Computed values

At the DFT-HSE06 level, Zn3Li3PS3 in Cmc21, no. 36 shows a magnetic moment of 0.00 μB/atom.
According to r2SCAN+rVV10, SrSnSe2 (strontium tin selenide) in Pm, no. 6 has a computed band gap of 0.67 eV.
At the r2SCAN+rVV10 level, Ga3Si2HSe3 in P-3m1 shows a computed Kane energy of the transition across the least direct gap of 1.94 eV and a computed height of the onset of absorption above the band gap of 0.55 eV.
According to r2SCAN+rVV10, CsHg2ScCl6 in I-4m2 has a density of 3.60 g/cm³ and a cohesive energy of 3.03 eV/atom.